Calculated properties

When Co at an interstitial site in cubic magnesia in Fm3̄m is calculated with DD-RSH-CAM (remark: further charges may be stable), the charge-state transition level (0/-) referenced to the VBM is 8.41 eV and the charge-state transition level (0/-) under the CBM is 0.16 eV.

When a Se monovacancy in tetragonal AgCd₂InSe₄ in I4̄2m is calculated with DD-RSH-CAM (remark: further charges may be stable), the charge-state transition level (2+/0) referenced to the VBM is 0.95 eV and the charge-state transition level (2+/0) under the CBM is 0.69 eV.

We ran HSE06 on In on Cd's site in Cd4ZnTe5 in R3m (site 3a at 0 0 0.2) and found that its charge-state transition level (+/0) referenced to the VBM is 1.56 eV and its charge-state transition level (+/0) under the CBM is 0.01 eV.

We ran DD-RSH-CAM on a Te-on-Zn antisite defect in tetragonal Zn₅TeSe₄ in I4̄m2 (4e (0, 0, 0.19)) (remark: further charges may be stable) and found that its charge-state transition level (2+/+) referenced to the VBM is 0.59 eV, its charge-state transition level (2+/+) under the CBM is 2.02 eV, its charge-state transition level (+/0) referenced to the VBM is 0.89 eV, its charge-state transition level (+/0) under the CBM is 1.71 eV, its charge-state transition level (0/2-) referenced to the VBM is 2.17 eV and its charge-state transition level (0/2-) under the CBM is 0.44 eV.

We ran PBE0 on an O monovacancy adjacent to a C substitutional on O in monoclinic zirconium dioxide (remark: C_O–v_O(+6) may not be converged) and found that its charge-state transition level (6+/0) referenced to the VBM is 2.98 eV.

When a F substitutional on Se in monoclinic SnSiSe₃ in P2₁/c (4e (0.51, 0.72, 0.81)) is calculated with r²SCAN+rVV10 with HSE06 band edges, the charge-state transition level (+/-) referenced to the VBM is 1.05 eV and the charge-state transition level (+/-) under the CBM is 1.16 eV.

We ran HSE06 on a Si monovacancy in orthorhombic inverse perovskite Sr₃SiO (remark: further charges may be stable) and found that its charge-state transition level (2+/+) referenced to the VBM is 0.68 eV, its charge-state transition level (2+/+) under the CBM is 0.02 eV, its charge-state transition level (+/0) referenced to the VBM is 0.70 eV and its charge-state transition level (+/0) under the CBM is 0.00 eV.

We ran r²SCAN with HSE06 band edges on a Ba monovacancy in rhombohedral Ba₂Mg(BO₃)₂ in R3̄m (remark: further charges may be stable) and found that its charge-state transition level (-/2-) referenced to the VBM is 1.49 eV and its charge-state transition level (-/2-) under the CBM is 5.12 eV.